Computed values

La₂Ru₂GeSi (P4mm) by HSE06 → volume per atom 22 Å3/atom
ZrSn₂Te₆ (R3̄) by rVV10 (remark: doubtful: it relaxed to a cell whose proportions differ from the given one's by over 8%) → volume per atom 33 Å3/atom